Calculated properties

DFT (LDA) run on AgNa2AsS4 (space group Pmn2_1) (remark: doubtful: it includes the strain energy of another functional's geometry) finished: E_mix (ref. Ag3AsS4 and Na3AsS4, both Pmn21) = 2.720 meV/atom